Calculated properties

* AlGaB₄N₆ (Pm, No. 6), B-site Si (site 1 of 4), 1 in 8: HSE03 theoretical widest gap near the Fermi level 1.381 eV, theoretical gap between filled and empty levels 0.481 eV, net spin moment of the cell 0.996 μB, largest spin moment on one atom 0.073 μB
* Ga₄Al₃As₇ (gallium aluminum arsenide) (R3m, No. 160), neutral Ga-on-As antisite defect (site 6 of 7), 56-atom cell, from the pure elements: GGA-PBEsol (remark: doubtful) defect formation energy 2.61 eV
* Sc-In compound Sc₂In (P6₃/mmc, No. 194), (10-10)-oriented surface, 17.3 Å film: GGA-PBEsol mean distance to the nearest neighbour 2.934 Å, distance between the film's outermost nuclei 15.84 Å, shortest distance between two atoms 2.816 Å
* ScAl₂InO₆ (scandium aluminum indium oxide) (R3, No. 146): r2SCAN meta-GGA (remark: doubtful: it includes the strain energy of another functional's geometry) energy of formation -3.07 eV per atom
* MoSi7C8 (R3m): r2SCAN meta-GGA energy of formation -0.21 eV per atom
* CrFeTe₂ (chromium iron telluride) (P-3m1, No. 164): DFT-LDA density of states within about 0.2 eV of the Fermi level 0.530 states/eV per atom, mean Fermi velocity 3.650 10⁵ m/s, spin polarisation near the Fermi level 57.60 %, largest spin moment on one atom 3.135 μB
* t-ZrO₂, O-site P, 1 in 16: GGA-PBEsol theoretical widest gap near the Fermi level 1.447 eV, theoretical gap between filled and empty levels 0.198 eV [experiment: undoped ZrO2 (tetragonal, P42/nmc): band gap = 5.8 eV]
* CaMgC₂N₄ (010) (C2/m, No. 12), 5.2 Å film: GGA-PBE electron affinity 1.71 eV
* α-CuInSe₂, neutral In vacancy, 32-atom cell: GGA-PBE mean outward shift of the defect site's first shell of neighbours -0.152 Å, largest shift of a host atom 0.169 Å
* MgCoO₂ (magnesium cobalt oxide) (Pmn2₁, No. 31), (100)-oriented surface, 4.9 Å film: PBE0 (remark: not the ground state) net moment 0.75 μB per atom
* Pd-Au compound PdAu (Pm-3m, No. 221): MS2 (remark: doubtful) density of states within about 0.4 eV of the Fermi level 0.633 states/eV per atom
* ordered InAs₀.₅Sb₀.₅ (11-20) (P3m1, No. 156), 8.9 Å film: PBE+D3(BJ) electron affinity 3.91 eV
* BeTe (F-43m), Sb substituting for Te, 1 in 16: r2SCAN meta-GGA lattice constant a 5.657 Å, mean distance from the doped site to its 4 nearest neighbours 2.423 Å, change in volume per atom -0.301 %
* layered hexagonal AlN (11-20), 6.6 Å film: GGA-PBE theoretical band gap 1.99 eV [experiment: bulk AlN (P63mc): band gap = 6.1 eV]
* SnGe₅ (tin germanide) (P3m1, No. 156): GGA-PBE volume 26.0 Å³ per atom
* monoclinic AlNbO₄ (001), 6.2 Å film: HSE06@PBE theoretical band gap 5.75 eV